{"compound": "ThCN", "space_group": "C2/m", "system": "p-type carriers", "method": "HSE06 + spin-orbit coupling", "(S²σ/τ)_max at T = 300 K [×10¹⁰ W/(m K² s)]": 16, "(S²σ/τ)_max at T = 600 K [×10¹⁰ W/(m K² s)]": 32, "(S²σ/τ)_max at T = 900 K [×10¹⁰ W/(m K² s)]": 46}
{"compound": "delafossite CuAlO2", "space_group": "R-3m", "system": "electrons as charge carriers", "method": "HSE06 + spin-orbit coupling", "maximum S²σ/τ at 300 K for abs(S) ≥ 100 μV/K [×10¹⁰ W/(m K² s)]": 4.3}
{"compound": "Ag2Sc2TiS6", "space_group": "P-31m", "system": "electrons as charge carriers", "method": "r2SCAN + spin-orbit coupling", "remark": "The undoped crystal's own electrons and holes change the coefficient by 10 μV/K or more up to 10¹⁸ per cm³ at 600 K and up to 10¹⁹ at 900 K, and the second set's often at heavier doping and lower temperature too. Those values, of which some even have their sign reversed, hang on the gap, and on giving electrons and holes the same relaxation time. r2SCAN usually makes a gap too narrow. HSE06 gives these bands a gap of 1.23 eV", "(S²σ/τ)_max at T = 300 K [×10¹⁰ W/(m K² s)]": 12, "(S²σ/τ)_max at T = 600 K [×10¹⁰ W/(m K² s)]": 27, "(S²σ/τ)_max at T = 900 K [×10¹⁰ W/(m K² s)]": 38}
{"compound": "RbLiZn2O3", "space_group": "P4_2/mnm", "system": "electrons as charge carriers", "method": "r2SCAN + spin-orbit coupling", "(S²σ/τ)_max at T = 300 K [×10¹⁰ W/(m K² s)]": 2.4, "(S²σ/τ)_max at T = 600 K [×10¹⁰ W/(m K² s)]": 6.5, "(S²σ/τ)_max at T = 900 K [×10¹⁰ W/(m K² s)]": 12}